DFT results

a single Zn adatom on bare NiAl(110) by r2SCAN+rVV10 => shortest distance to an Ni atom at the transition state of the lowest-barrier hop 2.27 Å, height h at the TS of the most favorable hop, above the top atom of the clean surface 1.95 Å, QTAIM (Bader) charge at the saddle point of the lowest-barrier hop 0.04 e, absolute value of the Hirshfeld-projected spin moment on the adatom, easiest-hop TS 0.00 Bohr magnetons
a single Rh adatom on Ni(100) by RPBE => shortest distance to an Ni atom at the transition state of the lowest-barrier hop 2.29 Å, height h at the TS of the most favorable hop, above the top atom of the clean surface 1.78 Å, QTAIM (Bader) charge at the saddle point of the lowest-barrier hop -0.12 e, absolute value of the Hirshfeld-projected spin moment on the adatom, easiest-hop TS 1.28 Bohr magnetons